DFT results

AM05 predicts that tetragonal Be₂TeS (P4̄m2) has an atomic volume of 17.8 Å³ per atom.